DFT results

[HSE06-D3//r²SCAN+rVV10] SF4 on H-terminated Si0.5Ge0.5(100)-(2×1), with one H per dimer atom, adsorbed without dissociation, 0.82/nm² (remark: not checked against measurements; one random arrangement of the alloy; at best metastable, as a reacted form is lower in r2SCAN+rVV10): adsorption energy, negative when adsorption is favourable = -0.30 eV
[optB88-vdW//rev-vdW-DF2] CH2CHOH(ads) on Cu(111) (remark: the same calculation in rev-vdW-DF2 missed its lab check): surface binding energy of the adsorbate, E_b (negative if bound) = -0.52 eV, formation energy relative to CH4(g), H2O(g) and H2(g) = 2.39 eV
[ωB97M-V//r²SCAN+rVV10] H2O on amorphous Si3N4 bearing F and NH at 4.3 and 4.3 per nm², respectively, adsorbed without dissociation, 0.86/nm² (remark: not checked against measurements; one small patch, and a learned potential made the glass; the surface is metastable, as it has a lower form; at best metastable, as a reacted form is lower in r2SCAN+rVV10): adsorption energy, negative when adsorption is favourable = -0.58 eV
[ωB97M-V//r²SCAN+rVV10] tBuNH2 adsorbed on bare Ge(100), with buckled dimers (p(2×2)), coverage 0.78 per nm², intact (remark: the same calculation in r2SCAN+rVV10 missed its lab check): adsorption energy, negative when adsorption is favourable = -1.68 eV